First-principles data

HSE06 gives ZnBe2Te3 [Imm2] a theoretical band gap Eg of 2.64 eV.

r²SCAN+U predicts that AgCuF4 [P21/c] has a G-modulus of 20 GPa and an E of 55 GPa.

r2SCAN gives Mg3WN4 [Pmn21] a largest principal value of the r2SCAN BTE lattice thermal conductivity tensor at 300 K of 41.79 W/mK.

AMSET (on r²SCAN's bands) predicts that CaBi2Se4 [R-3m] has an electron drift mobility in the photodiode of 59.2 cm2/V·s and a hole mobility in the photodiode of 7.1 cm2/V·s.

r2SCAN predicts that zircon-type ScAsO4 [I41/amd] has a largest principal value of the r2SCAN BTE lattice thermal conductivity tensor at 300 K of 11.77 W/mK.

strained cells' stresses (r²SCAN) predicts that K2AgSb [Cmcm] has a longitudinal elastic constant supplied to AMSET of 33 GPa.

Meep, on r²SCAN with the gap of HSE06 predicts that BaSrNi2O6 [P-6m2] has a dense L/S contrast of the mask of 99.2 % and a reticle-induced offset in best focus between two pitches of 6.4 nm.

r²SCAN+rVV10 predicts that Mg3HgS4 [P-43m] has a G-modulus of 19 GPa and an E of 50 GPa.

Boltzmann equation in the hybrid HSE06 gives LiSm2OsO6 [P21/c] (remark: without scattering by spins) a highest-to-lowest directional ratio of lattice thermal conductivity κl at 300 K obtained by solving the BTE with HSE06 of 1.11, a smallest eigenvalue of the HSE06 κl tensor at 300 K of 3.03 W/mK and a HSE06-BTE ⟨κl⟩ at 300 K of 3.15 W/mK.

HSE06 predicts that BaTiOF4 [Pbcn] (remark: without LO-TO splitting) has a highest-frequency Γ mode without LO–TO splitting of 817 1/cm.

r2SCAN gives CaCu2Ga3 [P6/mmm] a net magnetization of 0.00 Bohr magnetons per atom.

r2SCAN predicts that NaGaTe2 [I-42d] has a volume per atom of 33.9 A^3/atom.

r2SCAN gives a (10-12)-oriented surface of ZrNiIr [P63/mmc] (no spin) an E_vac − EF of 4.34 eV.

r2SCAN predicts that Fe2Al [P-3m1] has a compression modulus of 155 GPa.

r²SCAN's bands fitted to HSE06's (with spin-orbit coupling) gives LiSrSb [Pnma] a bandgap of the input band structure (HSE06 with SOC) of 1.01 eV.

Boltzmann equation in r²SCAN+rVV10, with Sn's mass set to 72.6 gives chalcopyrite BeSnAs2 [I-42d] (temperature: 300, mass of: Sn, mass: 72.6) a wave-like tunneling fraction of the lattice thermal conductivity at 300 K from the Boltzmann transport equation in r2SCAN with the mass of one element altered of 0.48 %, a Γ_4ph/Γ_total of heat-carrying phonons at 300 K (r2SCAN, BTE, mass of one element changed) of 6.8 %, a mean free path above which phonons carry half of the heat at 300 K (Boltzmann transport equation, r²SCAN, altered mass for one element) of 275.3 nm, a κph,a (300 K, r2SCAN BTE, modified mass for one atomic species) of 32.73 W/mK, a κL along b at 300 K (r2SCAN, phonon BTE, modified mass for one element) of 32.73 W/mK and a lattice thermal conductivity along the c axis at 300 K (BTE, r2SCAN, one element's mass modified) of 27.70 W/mK.